Simulation summary

At the r2SCAN+rVV10 level, ThIr3 (R-3m, rhombohedral) shows a formation enthalpy of -0.71 eV atom⁻¹.
According to r2SCAN+rVV10, YZnSbTe (P3m1, trigonal) has a formation enthalpy of -0.93 eV atom⁻¹.
At the r2SCAN+rVV10 level, NbS2I2 (P-1, triclinic) shows a formation enthalpy of -0.78 eV atom⁻¹.
At the r2SCAN+rVV10 level, Rb2NaAlBi2 (Ibam, orthorhombic) shows a formation enthalpy of -0.50 eV atom⁻¹.
At the r2SCAN+rVV10 level, BaIBr2 (P-1, triclinic) shows a formation enthalpy of -1.85 eV atom⁻¹.
At the r2SCAN+rVV10 level, AlAsCl6 (P-3, trigonal) shows a formation enthalpy of -1.36 eV atom⁻¹.
According to r2SCAN+rVV10, Y2SiCl2 (P63mc, hexagonal) has a formation enthalpy of -1.87 eV atom⁻¹.
At the GGA-PBE level, Mn2Co2C (P4/mmm, tetragonal) shows a formation enthalpy of 0.07 eV atom⁻¹.
According to r2SCAN+U, Li2FeTcO6 (R3, rhombohedral) has a formation enthalpy of -1.79 eV atom⁻¹.
At the r2SCAN+rVV10 level, Sn3(PO4)F3 (R3) shows a formation enthalpy of -2.21 eV atom⁻¹.
At the r2SCAN+D4 level, LuHI2 (R3m, rhombohedral) shows a formation enthalpy of -1.28 eV atom⁻¹.
According to r²SCAN, molybdenum hemicarbide (Mo2C) (P-31m, trigonal) has a formation enthalpy of -0.11 eV atom⁻¹. Experiment gives Mo2C (β, hexagonal, P63/mmc) a formation enthalpy of -46 kJ/mol (298 K).
According to optB86b-vdW, tellurium(IV) oxide (TeO2) (P21/c, monoclinic) has a formation enthalpy of -1.11 eV atom⁻¹. In the lab, TeO2 (P41212) shows a formation enthalpy of -77.1 kcal/mol (298 K).
According to r²SCAN, LiCu2P2 (I4/mmm, tetragonal) has a formation enthalpy of -0.39 eV atom⁻¹.
According to r2SCAN+rVV10, ErCCl (C2/m, monoclinic) has a formation enthalpy of -1.56 eV atom⁻¹.
At the r²SCAN level, TmHg (Pm-3m, cubic) shows a formation enthalpy of -0.58 eV atom⁻¹.
According to r²SCAN, Ti2In5 (P4/mbm, tetragonal) has a formation enthalpy of -0.25 eV atom⁻¹.
According to r2SCAN+rVV10, CaAuIn2 (Cmcm) has a formation enthalpy of -0.64 eV atom⁻¹.
At the r²SCAN level, BaPdP2 (Cmcm, orthorhombic) shows a formation enthalpy of -0.99 eV atom⁻¹.
According to r²SCAN, Nd2TiO2Se3 (C2221, orthorhombic) has a formation enthalpy of -2.60 eV atom⁻¹.
At the r²SCAN level, CoPtP (P4/nmm) shows a formation enthalpy of -0.42 eV atom⁻¹.
According to r²SCAN, Th2N2Te (P-3m1, trigonal) has a formation enthalpy of -2.00 eV atom⁻¹.
According to r2SCAN+rVV10, NaBF4 (I41/a) has a formation enthalpy of -3.19 eV atom⁻¹. When NaBF4 (Cmcm) is measured, the formation enthalpy is -1843.5 kJ/mol (298 K).
According to r²SCAN, Rb6W2MoO12 (Fddd) has a formation enthalpy of -2.32 eV atom⁻¹.
According to r²SCAN, LuZn2In (Fm-3m, cubic) has a formation enthalpy of -0.25 eV atom⁻¹.
According to r²SCAN, platinum digermanide (PtGe2) (Pnnm, orthorhombic) has a formation enthalpy of -0.33 eV atom⁻¹.
At the r²SCAN level, Ca2GaGeN (P21/m, monoclinic) shows a formation enthalpy of -0.85 eV atom⁻¹.
At the HSE level, RbIO3 (R3m) shows a formation enthalpy of -0.86 eV atom⁻¹.
At the r2SCAN+rVV10 level, SrPbZnI6 (P1, triclinic) shows a formation enthalpy of -1.06 eV atom⁻¹.
At the r²SCAN level, Rb2SrBeI6 (C2/c, monoclinic) shows a formation enthalpy of -1.46 eV atom⁻¹.
According to r2SCAN+rVV10, niobium monotelluride (NbTe) (Pmmn, orthorhombic) has a formation enthalpy of -0.06 eV atom⁻¹.
According to r²SCAN, ErCo3Si2 (Imma, orthorhombic) has a formation enthalpy of -0.63 eV atom⁻¹.